Calculations on TiCu4 (I4/m) with PBEsol+DMFT yield a highest long-lived on-site d-electron moment in the paramagnetic (PM) phase of 0.236 μ_B, a max. instantaneous d moment of 1.687 μ_B and a quasiparticle mass renormalization of 1.189.
Calculations on W2S3Te (P2/m) with rVV10 yield a lowest ω_opt(Γ) (< 0 if imaginary) of 20.43 cm^-1.
Calculations on Ti substituting for Ru in YRuSi (P4/nmm) (1 in 8) with LDA yield a N(E) within ~0.4 eV of EF of 0.746 states/eV per atom.
Calculations on a neutral Fr vacancy (V_{Fr}) in FrRbSb3 (Fmmm) (30-site supercell, all Δμ = 0 relative to the elemental phases) with mBEEF yield a defect formation enthalpy ΔHf of 1.86 eV.
With HSE06, we obtain for a film, in (110) orientation, of W2PtPd3 (ca. 9 Å thick, in the ordered crystal's own setting) a N(E) within ~0.2 eV of EF of 0.398 states/eV per atom.
With LAK, we obtain for Ge on the Sb site (Ge_{Sb}) in Ga2SbS4 (I4/m) (1 out of 4) (remark: doubtful: it includes the strain energy of another functional's geometry) an energy of substitution of 0.06 eV.
With r2SCAN, we obtain for a two-dimensional crystal of Fe2Ga2S5 (P63/mmc) (2 ML) (remark: not the ground state) a net magnetic moment μ of 0.89 μB per atom.
Calculations on Sr3SeTe2 (P-3m1) with PET-OMAD-S (machine-learned potential) yield a V/N of 33.8 Å3/atom.
Calculations on CrPd9Cu2 (P4/mmm) with PBEsol (remark: not the ground state) yield a lattice parameter a of 3.824 Å and a unit cell dimension c of 11.43 Å.
Calculations on W2AlGe3 (Amm2) with LDA yield a N(E) within ~0.4 eV of EF of 0.334 states/eV per atom.
Calculations on a (0001) film of TaAlSi (about 11 Å thick) with MS0 yield a N(E) within ~0.2 eV of EF of 0.480 states/eV per atom.
With r2SCAN, we obtain for the YSeO3F (0 1 0) surface (P21/m) (3.5-Å-thick slab) an E_surf of 0.60 J/m².
With HSE06, we obtain for PtGeS (Pca21) a calculated direct band gap of 1.976 eV.
With r2SCAN+D3(BJ)-ATM, we obtain for BeZn4S5 (R3m) (remark: doubtful: it includes the strain energy of another functional's geometry) an E_f of -1.05 eV atom⁻¹.
With PBEsol, we obtain for W on the Mo site (W_{Mo}) in Ta3Mo2Rh (P4/mmm) (1 out of 8) an energy of substitution of 0.23 eV.
With WC, we obtain for Ga on the B site (Ga_{B}) in HfB12 (Fm-3m) (doped with 8.33% gallium) a N(E) within ~0.4 eV of EF of 0.124 states/eV per atom.
Calculations on the Cu8Ge (1 0 0) surface (I4/mmm) (15.3-Å-thick slab) with LDA yield a work function φ of 4.68 eV.
Calculations on a neutral H vacancy (V_{H}) in Mg2FeH6 (Fm-3m) (36-atom supercell) with PBEsol0 yield a calculated largest spacing between adjacent energy levels near the Fermi level of 2.652 eV, a calculated highest occupied to lowest unoccupied eigenvalue gap of 2.652 eV, a total spin moment per cell of 1 μ_B and a highest spin magnetic moment among all atomic sites of 0.624 μ_B.
Calculations on MgMnTeSe (Pmm2) with PBEsol yield a highest spin magnetic moment among all atomic sites of 4.255 μ_B, a magnetocrystalline anisotropy energy (MAE, easy axis positive) of 0.041 meV atom⁻¹, a magnetocrystalline anisotropy energy per unit volume (positive values favor an easy axis) of 0.234 MJ/m³, an element-resolved orbital moment for the most magnetic element of 0.021 μ_B and a formation energy referenced to the P-4m2 phases of MgMnTe2 and MgMnSe2 of 13.08 meV atom⁻¹.
Calculations on Se on the As site (Se_{As}) in luzonite Cu3AsS4 (1 out of 4) with PET-MAD-S 1.6 (machine-learned potential) yield an energy of substitution of 1.50 eV.
With HSE06, we obtain for the Ti2Ni (1 0 1) surface (I4/mcm) (13.2-Å-thick slab) a N(E) within ~0.2 eV of EF of 0.785 states/eV per atom.
Calculations on the Mn3Ga4 (10-11) surface (R-3m) (7.1-Å-thick slab) with HSE06 yield a net magnetic moment μ of 1.70 μB per atom.
With vdW-DF3-opt2, we obtain for TaNbRu (Fmm2) (remark: doubtful: the average over energy may be far from the value at the Fermi level itself, and can even change the other way) a N(E) within ~0.4 eV of EF of 0.867 states/eV per atom.
With HSE06, we obtain for Ta on the W site (Ta_{W}) in WZn6 (Fm-3m) (1 out of 4) an energy of substitution of 0.15 eV.